Calculated properties

InMg₃O (Pm-3m) / LDA / computed band-gap energy 0.00 eV
Ca₂SCl₂ (R-3m), two-dimensional (2D) nanosheet, 3 ML / rev-vdW-DF2 / computed band-gap energy 3.63 eV
Mg2AgGaS4 (I-42m), (100) surface, 5.7 Å film / r2SCAN / computed band-gap energy 2.09 eV
Ni₃Mo (P6₃/mmc) / HSE06 / computed band-gap energy 0.00 eV